{"compound": "orthorhombic YNiO3", "method": "r2SCAN+Gutzwiller", "mass enhancement in the Gutzwiller approximation": 1.21}
{"compound": "Ti3SiN2", "space_group": "P6_3/mmc", "method": "r2SCAN+Gutzwiller", "mass enhancement in the Gutzwiller approximation": 1.07, "RMS local magnetic moment along one axis on the most magnetic site (Gutzwiller approximation) [Bohr magnetons]": 1.518}